Computed values

Formula  System  Functional  Remark  Result
protolytic ligand exchange Hf(N(CH3)2)4 + N2H4 → Hf(N(CH3)2)3(NH2NH) + HN(CH3)2 in the gas phase  -  ωB97X-D3(BJ)  -  reaction entropy change ΔS at 298 K and a pressure of 1 bar 8.0 J/(mol K); vibrational zero-point term in ΔrH 2.7 kJ mol⁻¹
fcc Ag Σ11 (113)[1-10] symmetric tilt grain boundary containing S solute  areal solute density 1/0.70 nm⁻²  r²SCAN  only its sign was checked against measurements  solute-induced change in the work of separation per solute atom in the Rice-Wang model, solute staying where cleavage leaves it (negative = embrittling) -1.00 eV; ΔW_sep (solute at its as-cleaved surface site) -0.23 J/m2
oxygen-vacancy–nitrogen complex near the interface of m-HfO2(001) grown on a-SiO2  1.5 Å inside the m-HfO2 layer, measured from interface 1  TASK  one site in one model; the defect moves or rebonds away from this site; includes a wider rearrangement of the stack; the same calculation in HSE06 missed its lab check  thermodynamic transition level ε(+5/+3) referenced to the valence band maximum of monoclinic HfO2 0.09 eV; thermodynamic transition level ε(+3/+2) referenced to the valence band maximum of monoclinic HfO2 0.90 eV
hydroxylated In2O3(111) (bixbyite) with 3.4 μ-OH per nm²  reaction O-InMe2* + N2O → O-InMe(OMe)* + N2 (oxidant's insertion; following O-H* + InMe3 → O-InMe2* + CH4; the grafted In is bonded to one O and one OH of the surface), simulation box cross-sectional area: 1.78 nm2  r2SCAN+rVV10  not checked against measurements  pre-reaction adsorption energy (negative = energetically favorable) -0.42 eV; ΔE_rxn (separated reactants → separated products) -2.58 eV; E(adsorbed products before desorption) − E(separated reactants) -2.74 eV; ΔE for desorption of the volatile product 0.16 eV